Simulation summary

## MgAl2Se4 (I-42m), +1.5% biaxial strain in the (001) plane
DFT (r2SCAN) results
(001) out-of-plane strain: -1.438 %

## tetragonal aluminum niobate (I-4m2, tetragonal), -1% (001) biaxial strain
DFT (r2SCAN) results
(001) out-of-plane strain: 1.164 %

## tetragonal BeMgCd2Te4 (P-42m, tetragonal), -1.6% (001) biaxial strain
DFT (r2SCAN) results
(001) out-of-plane strain: 1.968 %

## Sn2GeSi (P-4m2), -1.5% biaxial strain in the (001) plane
DFT (r2SCAN) results
(001) out-of-plane strain: 1.232 %

## tetragonal MnAg2AuS4 (I-42m, tetragonal), +0.5% (001) biaxial strain
DFT (r2SCAN) results
(001) out-of-plane strain: -0.950 %

## monoclinic silica (P21/c, monoclinic), -2.4% (001) biaxial strain
DFT (r2SCAN) results
remark: doubtful: two programs disagree under PBEsol
(001) out-of-plane strain: 0.130 %

## In2GaP3 (I-4m2), -2.25% biaxial strain in the (001) plane
DFT (r2SCAN) results
(001) out-of-plane strain: 2.194 %

## MgPtPd2 (P4/mmm), -2% biaxial strain in the (001) plane
DFT (r2SCAN) results
(001) out-of-plane strain: 2.828 %

## LuZrTi2P2 (I4mm), +0.75% biaxial strain in the (001) plane
DFT (r2SCAN) results
(001) out-of-plane strain: -0.424 %

## PdSeO3 (P21/m), -0.8% biaxial strain in the (001) plane
r2SCAN+rVV10 results
remark: doubtful: the result may have an error that comes from the set-up or the analysis
(001) out-of-plane strain: 1.419 %

## NH4At (Imm2), +2% biaxial strain in the (001) plane
DFT (r2SCAN) results
(001) out-of-plane strain: -1.785 %

## HfTaIn4 (P4/mmm), +1% biaxial strain in the (001) plane
DFT (r2SCAN) results
(001) out-of-plane strain: -0.520 %

## ZrTa3Si4Te4 (I4mm), +2.4% biaxial strain in the (001) plane
r2SCAN+D3(BJ) results
(001) out-of-plane strain: -1.911 %

## anti-ThCr2Si2-type Gd2BiO2, +1% (001) biaxial strain
DFT (PBEsol) results
(001) out-of-plane strain: -0.700 %

## VNi6Bi (P4/mmm), -3% biaxial strain in the (001) plane
DFT (r2SCAN) results
(001) out-of-plane strain: 3.588 %

## tetragonal Pd2PtSn (P4/mmm, tetragonal), -3% (001) biaxial strain
DFT (r2SCAN) results
(001) out-of-plane strain: 3.532 %